DFT results

According to r2SCAN, cleavage through a sheet of Ge on Al sites in the (10-10) plane of AlN (P63mc) (wurtzite structure, 1.62 Ge per nm² or 1 per 4 primitive cells of the plane, neutral cell, cut between atomic planes 1.79 Å apart, with Al and N outermost on both sides) (remark: not checked against measurements) has a W_sep(with Ge) − W_sep(pure) per Ge atom for rigid cleavage of -2.83 eV, an ideal cleavage strength (rigid separation) of 39.0 GPa and a relative change in peak traction with respect to the pure crystal of -12.5 %.